Computed values

Formula  Symmetry  Case  Method  Remark  Result
the gas-phase dissociative ionization e⁻ + HfCl2(NH3) → HfCl(NH3) + Cl⁺ + 2 e⁻  -  -  B2GP-PLYP-D3(BJ)//ωB97X-D3(BJ)  not checked against measurements  thermochemical reaction threshold ΔE(0 K) 17.78 eV
SiHI3(a) → SiHI2(a) + I(a) on the Si-terminated (111) face of NiSi2  -  -  RPBE//rev-vdW-DF2  the saddle is mainly another motion than the bond's breaking  apparent activation barrier, referenced to the gas-phase reactant 0.76 eV
CuPt7  Fm-3m  geometry optimized at the r²SCAN level  LAK + Boltzmann transport with a constant mean free path  not checked against measurements  Δρ_⊥/ρ_0 (orbital, averaged over three axes, Bλ = 100 T·nm) 4.5 %; Δρ_⊥/ρ_0 (orbital, averaged over three axes, Bλ = 1000 T·nm) 66 %; longitudinal orbital MR ratio [ρ(B) − ρ(0)]/ρ(0) at Bℓ = 100 T nm, three-axis mean 3.0 %; longitudinal orbital MR ratio [ρ(B) − ρ(0)]/ρ(0) at Bℓ = 1000 T nm, three-axis mean 42 %
In⁻ formation from gaseous In(OAc) by electron attachment with loss of neutral OAc  -  -  r2SCAN-D4//ωB97X-D3(BJ)  not checked against measurements; an atom's spin-orbit lowering may be too small  thermochemical reaction threshold ΔE(0 K) 3.64 eV